* amorphous SiO2 with 4.1 OH per nm², band of the Si-O stretch of O bonded to Mo and Si (the lower in wavenumber of 2 such; one mode per cell) at the reacting site before the step O-H* + (O)2MoCl3* → (O)3MoCl2* + HCl (earlier: MoCl5 binds at O-H and loses Cl as HCl, then the grafted group loses Cl as HCl to another O-H), 1.5 nm² cell: r2SCAN+rVV10 (remark: one small patch, and a learned potential made the glass; noisy force constants) bond-parallel Cartesian force constant k∥ between the two bonded atoms 18.6 eV/Å²
* Ru (space group P63/mmc), ordered alloy with Rh on 1 of 16 Ru sites, neutral Ru15Rh cell of symmetry P-6m2, in tension along [0001], other stresses relaxed: RPBE Cauchy stress at 11.1% tensile strain 36.1 GPa, Cauchy stress at 12.5% tensile strain 35.8 GPa, Cauchy stress at 15% tensile strain 35.0 GPa
* amorphous In-Zn oxide (In:Zn = 2:1), H atom (neighbours In at 1.79 Å (which has 4 O), Zn at 1.81 Å (4 O); nearest O at 2.48 and 2.73 Å) at an O vacancy holding one H (charge +1; as H on metal; the missing O was bonded to 2 In and 1 Zn; nearest metals Zn at 1.8 Å, In at 2.1 Å, In at 2.6 Å, In at 3.7 Å and Zn at 3.8 Å): r²SCAN (remark: such values missed their lab check, which had only other elements; a learned potential made the glass; includes a lasting rearrangement of the glass) NQCC C_Q for ²H 0.061 MHz, quadrupolar asymmetry parameter ηQ 0.34
* monoclinic HfO2(-111) bearing 2.3 terminal OH and 2.3 bridging OH per nm² (hydroxylated), reaction O-Mg(C5H5)* + H2O → O-Mg(OH)* + CpH (co-reactant's ligand exchange; following O-H* + MgCp2 → O-Mg(C5H5)* + CpH; the grafted Mg is bonded to two O and one OH of the surface), periodic cell with a 1.31 nm² cross section: r2SCAN+rVV10 (remark: the saddle covers only a later part of the step) ΔZPE (adsorbed reactants → transition state) -0.16 eV, change in zero-point energy from the separated reactants to the transition state -0.04 eV
* Ga(CH3)3 + SiF4 → Ga(CH3)2F + SiF3CH3 TS (ligand exchange, gas phase), via the spin-singlet route: ωB97X-D3(BJ) length of the forming Si–C bond 1.97 Å, Mayer bond order (MBO) of the Si–C bond being formed 0.98
* non-crystalline In2O3, H atom (of a hydroxyl; nearest O at 0.980 and 1.92 Å; its O has In at 2.23 Å (which has 5 O), In at 2.31 Å (5 O), In at 2.38 Å (5 O)) at interstitial H (charge +1; as a hydroxyl; nearest metals In at 2.6 Å, In at 2.7 Å, In at 2.8 Å, In at 2.9 Å and In at 2.9 Å): HSE06 on r2SCAN geometries (remark: such values missed their lab check, which had only other elements; a learned potential made the glass) NQCC C_Q for ²H 0.248 MHz, quadrupolar asymmetry parameter ηQ 0.07
* N vacancy near the interface of pseudomorphic Al0.5Ga0.5N on GaN(0001), 6.1 Å into Al0.5Ga0.5N from interface 1, Ga-face GaN (0001) / Al0.5Ga0.5N, mixed 2 Al, 2 Ga coordination: HSE06 (remark: one site in one model) total spin magnetisation in charge state -1 0.00 μ_B, shortest Al–Ga separation across the vacancy, charge state -1 2.72 Å
* clean β-Ga2O3(010) slab, surface Ga atom (bonded to 4 O, and to Cl of the adsorbate; 0.3 Å below the adsorbate-free surface's top heavy atom) beside reacted ZrCl4 (split into Cl3Zr (on Ga and O) and Cl (on Ga)), adsorbed at an areal density of 0.73/nm²: r2SCAN ΔSCF on r2SCAN+rVV10 geometries (remark: its lab check passed, but had no case like this; the surface is metastable, as it has a lower form; its calibration, in a metal, may not carry over; other products may be lower) Ga 2p3/2 binding energy (referenced to the vacuum level of the adsorbate-free surface, calibrated to one measured line) 1123.24 eV
* amorphous oxide of In and Zn in the atomic ratio 1:5, O atom (bonded to 4 Zn; 2.70 Å from the defect) at an O vacancy holding one H (charge -1; as H on metal; the missing O was bonded to 2 In and 1 Zn; nearest metals In at 1.7 Å, Zn at 1.8 Å, In at 2.6 Å, Zn at 2.8 Å and In at 3.0 Å): r²SCAN (remark: such values missed their lab check; a learned potential made the glass; it may ionize in a larger cell; metals trap two of the electrons, and in HSE06 such forms are almost never as stable as charge +1; the sign means little, as η is near 1) ¹⁷O quadrupolar coupling constant C_Q -1.91 MHz, quadrupolar asymmetry parameter ηQ 0.93
* single Ni adatom on monolayer h-BN under 3% of biaxial tension: rev-vdW-DF2 (remark: the same calculation in r2SCAN+rVV10 missed its lab check on barriers) lowest-barrier direction's hop activation energy 0.378 eV
* AlOs (space group Pm-3m, cubic), freestanding (110) thin film (t = 4.03 nm), 19-layer slab at 300 K, current in the [001] direction, from site projections within atomic spheres: r²SCAN G_surf/G_total (ballistic, surface states having over 75% of their weight within 5 Å of the surface) 2 %
* amorphous oxide of Ga and Zn in the atomic ratio 1:2, Ga atom (bonded to 4 O; 3.10 Å from the defect) at an O vacancy holding one H (charge -1; as H on metal; the missing O was bonded to 1 Ga and 3 Zn; nearest metals Zn at 1.8 Å, Zn at 1.9 Å, Zn at 1.9 Å, Ga at 2.3 Å and Zn at 3.2 Å): HSE06 on r2SCAN geometries (remark: such values missed their lab check; a learned potential made the glass; metals trap two of the electrons, and in HSE06 such forms are almost never as stable as charge +1) ⁷¹Ga C_Q -7.1 MHz